Computed values

pristine Ru(0001), Sn atom (bonded to 4 N, and to 2 Ru of the surface) of intact adsorbed Sn(NMe2)4, areal coverage of 0.99 per square nanometer by PBEsol ΔSCF on r2SCAN+rVV10 geometries (remark: its lab check passed, but had no case like this; partly dissociated, with a bond stretched by over 18%; its calibration, in a metal, may not carry over; at best metastable, as a reacted form is lower) -> Sn 3d5/2 core-level binding energy (CLBE, Fermi-level reference, aligned to one measured peak) 485.07 eV